First-principles data

formula  symmetry  theory  direction-averaged hole mass from HSE06 [mₑ]
Ca₃VN₃  Cmcm, #63  HSE06 with spin-orbit coupling where it matters, averaged at 300 K, over all directions  1.46